DFT results

1. PdNi$_{2}$ (#194), at p = 7.5 GPa: MEAM (force field) volume 12.3 Å³ per atom